compound  case  theory  remark  +2/0 CTL relative to the In0.5Ga0.5As VBM [eV]  0/-1 CTL relative to the In0.5Ga0.5As VBM [eV]  0/-2 CTL relative to the In0.5Ga0.5As VBM [eV]  -1/-2 CTL relative to the In0.5Ga0.5As VBM [eV]
an As vacancy with added F near the interface of Al2O3 on cation-terminated In0.5Ga0.5As(001)  2.0 Å into the In0.5Ga0.5As from interface 1, the upper cation-terminated (001) face of In0.5Ga0.5As against Al2O3  r²SCAN  one site in one model; one charge is only metastable; the same calculation in HSE06 missed its lab check  -0.05  1.05  0.86  0.67